DFT results

Crystal; Case; Functional; Remark; Segregation energy at the most stable site, relative to the most stable site in bulk Ru (negative = bound) [eV]
N at the (10-13)[1-210] symmetric tilt grain boundary in hcp Ru; 1.5 solute atoms per nm²; RPBE; the same calculation in r2SCAN missed its lab check; -1.26